crystal & space group & theory & result \\
\hline
TlCsO2 & R-3m & AFQMC on cohesion (against r2SCAN) & correction by AFQMC to the cohesive energy 0.07 eV per atom \\
Ni4NbHfSi4 & P4/mmm & DFT (r2SCAN) & net magnetic moment 0.00 μB per atom \\